DFT results

When an O atom (bonded to 3 Ga; 2.81 Å from the defect) at an O vacancy holding one H (charge +1; as H on metal; the missing O was bonded to 1 In, 1 Ga and 2 Zn; nearest metals Ga at 1.9 Å, Zn at 2.0 Å, In at 2.3 Å, Zn at 2.6 Å and Ga at 3.5 Å) in amorphous InGaZnO4 of low density (5.53 g/cm³) is calculated with r²SCAN (remark: not checked against measurements; a learned potential made the glass; without the cell's charged background, about 0.2 eV higher per unit of positive charge; with the core hole its sign may differ), the initial-state O 1s binding-energy shift (relative to its element's mean in the defect-free film) is 0.53 eV and the initial-state O 1s binding-energy shift (relative to the same atom without the defect) is 0.05 eV.